First-principles data

Q: What does RPBE give for interstitial B at the Σ5 (210)[001] symmetric tilt grain boundary in fcc Cu (one B atom per 0.14 nm² of boundary, pulled along its normal at 0 K with the lateral lattice held, 30-site bicrystal 3.6 Å across at its narrowest with boundaries 12 Å apart, strain counted from the clean bicrystal's length, tension positive) (remark: not fully relaxed)?
A: The normal stress at 26.25% strain is 10.6 GPa and the normal stress at 27% strain is 11.4 GPa.